Calculated properties

When the (100) face of monoclinic Sr<sub>2</sub>In<sub>2</sub>O<sub>5</sub> in #12 (outermost layer O, subsurface SrO) is calculated with r2SCAN, the shift of the outer O atoms toward the vacuum, relative to the slab midplane is -0.08 angstrom. When the (010) face of monoclinic lanthanum orthophosphate (outermost layer O, subsurface O and LaPO) is calculated with r2SCAN, the shift of the outer O atoms toward the vacuum, relative to the slab midplane is -0.10 angstrom. When the (011) surface of Sr2GeO4 in P21/c (ending in O over O, O and Ge) is calculated with r2SCAN, the shift of the outer O atoms toward the vacuum, relative to the slab midplane is -0.18 angstrom. When the (40-1) face of monoclinic Ta<sub>2</sub>PtS<sub>6</sub> in #12 (outermost layer S, subsurface S, Ta, S and Pt) is calculated with r2SCAN+rVV10, the shift of the outer S atoms toward the vacuum, relative to the slab midplane is -0.65 angstrom. We ran r2SCAN on the (010) surface of MgZn3O4 in Cm (ending in MgZn3O4 over MgZn3O4) and found that its shift of the outer Mg atoms toward the vacuum, relative to the slab midplane is -0.07 angstrom, its shift of the outer Zn atoms toward the vacuum, relative to the slab midplane is -0.25 angstrom and its shift of the outer O atoms toward the vacuum, relative to the slab midplane is -0.01 angstrom. We ran r2SCAN on the (111) face of anti-bixbyite calcium nitride (outermost layer 3 Ca, subsurface 3 Ca and 3 Ca) and found that its shift of the outer Ca atoms toward the vacuum, relative to the slab midplane is -0.06 angstrom. We ran r2SCAN on the (010) face of monoclinic Sr<sub>8</sub>Fe<sub>3</sub>N<sub>8</sub> in #12 (outermost layer Sr<sub>8</sub>Fe<sub>3</sub>N<sub>8</sub>, subsurface Sr<sub>8</sub>Fe<sub>3</sub>N<sub>8</sub>) and found that its shift of the outer Fe atoms toward the vacuum, relative to the slab midplane is -0.12 angstrom. We ran r2SCAN+rVV10 on the (10-2) face of monoclinic CuTe<sub>2</sub>I in #14 (outermost layer CuI, subsurface Te) and found that its shift of the outer Cu atoms toward the vacuum, relative to the slab midplane is -0.60 angstrom and its shift of the outer I atoms toward the vacuum, relative to the slab midplane is 0.22 angstrom. When the (001) face of β-copper monoselenide (outermost layer Se, subsurface Cu) is calculated with r2SCAN, the shift of the outer Se atoms toward the vacuum, relative to the slab midplane is 0.11 angstrom. We ran r2SCAN on the (101) face of body-centered tetragonal indium (outermost layer In, subsurface In) and found that its shift of the outer In atoms toward the vacuum, relative to the slab midplane is 0.02 angstrom. We ran r2SCAN on the (001) face of triclinic AgRu<sub>2</sub>(P<sub>2</sub>O<sub>7</sub>)<sub>2</sub> in #2 (outermost layer a half layer of AgRu, subsurface O) and found that its shift of the outer Ru atoms toward the vacuum, relative to the slab midplane is -0.69 angstrom and its shift of the outer Ag atoms toward the vacuum, relative to the slab midplane is -0.45 angstrom. We ran r2SCAN+U on the (001) face of triclinic Na<sub>3</sub>CoO<sub>3</sub> in #2 (outermost layer Na, subsurface O) and found that its shift of the outer Na atoms toward the vacuum, relative to the slab midplane is -0.14 angstrom. When the (100) face of orthorhombic Sc<sub>4</sub>SiS<sub>2</sub> in #63 (outermost layer Sc<sub>4</sub>SiS<sub>2</sub>, subsurface Sc<sub>4</sub>SiS<sub>2</sub>) is calculated with r2SCAN, the shift of the outer Sc atoms toward the vacuum, relative to the slab midplane is -0.21 angstrom, the shift of the outer Si atoms toward the vacuum, relative to the slab midplane is -0.03 angstrom and the shift of the outer S atoms toward the vacuum, relative to the slab midplane is 0.06 angstrom. When the (10-1) face of monoclinic Gd<sub>3</sub>MnI<sub>3</sub> in #11 (outermost layer I, subsurface I and Gd) is calculated with r2SCAN+rVV10, the shift of the outer I atoms toward the vacuum, relative to the slab midplane is -0.27 angstrom. We ran r2SCAN on the (20-1) face of monoclinic bismuth(III) sulfate in #15 (outermost layer O, subsurface O and 2 O) and found that its shift of the outer O atoms toward the vacuum, relative to the slab midplane is -0.05 angstrom. When the (21-30) surface of wurtzite GaSb in P63mc (ending in GaSb over GaSb) is calculated with r2SCAN+rVV10, the shift of the outer Ga atoms toward the vacuum, relative to the slab midplane is -0.60 angstrom and the shift of the outer Sb atoms toward the vacuum, relative to the slab midplane is 0.23 angstrom.